Mg2Zn4S3Te3 (P3m1)
functional: PET-OMat-S (machine-learned potential)
remark: without LO-TO splitting
ω_max(Γ): 319 cm-1